Calculations on InLuCs2I6 (#123) with MACE-MPA-0 (machine-learned potential) yield a bulk modulus B_0 of 10 GPa. Calculations on Te (Pm-3m) with DFT-r2SCAN yield a bulk modulus B_0 of 55 GPa. Experiment gives Te (P3121) a bulk modulus of 24 GPa. With DFT-PBEsol, we obtain for ZrCa2O2Se2 (#139) a bulk modulus B_0 of 84 GPa. With PET-OMat-S (machine-learned potential), we obtain for LiTiRhPb (F-43m) a bulk modulus B_0 of 118 GPa. Calculations on TiMgNa2S4 (#121) with DFT-r2SCAN yield a bulk modulus B_0 of 34 GPa. With MACE-MPA-0 (machine-learned potential), we obtain for KGdSe2 (#166) (on the lattice of GdTlSe2) a bulk modulus B_0 of 33 GPa. Calculations on In2PdRh (#123) (started as P4/mmm (form 2)) with DFT-PBEsol yield a bulk modulus B_0 of 155 GPa. With MACE-MPA-0 (machine-learned potential), we obtain for Zn4IrMn (#71) (remark: not the ground state) a bulk modulus B_0 of 142 GPa. Calculations on B2 YIn (#221) with rev-vdW-DF2 yield a bulk modulus B_0 of 61 GPa. With DFT-PBEsol, we obtain for Zn2HgS2Se (#156) a bulk modulus B_0 of 65 GPa. Calculations on Ba3GeS4 (#123) with PET-OMat-S (machine-learned potential) yield a bulk modulus B_0 of 42 GPa. With DFT-HSE06, we obtain for Cu3Au-type Ir3Zr (at 2 GPa) a bulk modulus B_0 of 311 GPa.